DFT results

| crystal | case | theory | remark | C_Q(⁷¹Ga) [MHz] |
|---|---|---|---|---|
| InGaZnO$_4$ with an amorphous structure | Ga atom (bonded to 4 O; 3.25 Å from the defect) at interstitial H (charge -1; as a hydroxyl; nearest metals Ga at 2.6 Å, Zn at 2.6 Å, Zn at 2.7 Å, In at 3.0 Å and Ga at 3.2 Å) | LAK on r²SCAN geometries | such values missed their lab check; a learned potential made the glass; it may ionize in a larger cell; metals trap two of the electrons, and in HSE06 such forms are almost never as stable as charge +1; includes a lasting rearrangement of the glass | -26.5 |